With r2SCAN, for the best-conducting or the mean polarisation, we obtain for Li12MgZn12In4Ge16 (space group I-43m) a lowest plasmon excitation energy (polarization-averaged or polarized along the best-conducting direction) of 2.32 eV.
Calculations on CdIn2SiO6 (space group Cmc21) with r2SCAN yield a cell volume per atom of 12.2 Å³/atom.
Calculations on the orthorhombic AlSbTe(0 0 1) surface (space group Pnma) with r2SCAN+rVV10 yield a surface formation energy of 0.43 J/m2.
Calculations on hexagonal HfTaN2 (space group P63/mmc) with r2SCAN yield an rms Fermi velocity of 5.07 10⁵ m/s, a plasma frequency along the a axis of 4.77 eV, an ωp (E ∥ b) of 4.77 eV and an unscreened plasma frequency along c of 5.94 eV.
Calculations on hexagonal Sc2InP (space group P63/mmc) with r2SCAN yield a formation energy of -1.06 eV per atom.
Calculations on chalcopyrite BeSnAs2 (space group I-42d) (temperature: 300) with r2SCAN+rVV10 yield a lattice contribution to the c-axis thermal conductivity at 300 K from Boltzmann transport theory at the r2SCAN level of 22.75 W m⁻¹ K⁻¹.
With HSE06, we obtain for orthorhombic sodium aluminum tetrafluoride (space group Cmcm) a computed smallest valence-to-conduction band separation at the same k-point of 9.27 eV.
With r2SCANh, we obtain for rhombohedral Li3MnAl3O8 (space group R-3m) a computed Eg of 4.33 eV.
With r2SCAN+rVV10, we obtain for monoclinic Sb4As3Se (space group Pm) a ρ_calc of 6.39 g/cm^3, an energy relative to competing phases of 76 meV atom⁻¹, a cohesive energy per atom of 2.88 eV per atom and a N(EF) of 0.36 per eV per atom.
Calculations on alpha-HgS (space group P3121) (temperature: 300) with r2SCAN+rVV10 yield a lattice contribution to the c-axis thermal conductivity at 300 K from Boltzmann transport theory at the r2SCAN level of 1.50 W m⁻¹ K⁻¹.
With evGW0, we obtain for MgGa2S4 (space group Fd-3m) a computed Eg of 2.85 eV.
With HSE06, we obtain for orthorhombic TiSnO4 (space group Cmmm) a computed Eg of 3.40 eV.
With DEVSIM, from AMSET on HSE06's bands, we obtain for In2TeO6 (space group P42/mnm) (carriers: electrons, level: amset-hse06, length: 40, thickness: 5, oxide: 1.5, gates: 1, supply: 1, off: -10) a NMOS drive current of 788 μA/μm.
Calculations on tetragonal MgInAlTe4 (space group I-4) with r2SCAN+rVV10 yield a cell volume per atom of 33.5 Å³/atom.
With r2SCAN+rVV10, we obtain for the tetragonal TaOF2(2 1 0) surface (space group P4/mmm) a surface formation energy of 0.27 J/m2.
Calculations on tetragonal FeCo4Ir (space group P4/mmm) with r2SCAN yield a bulk modulus B of 216 GPa.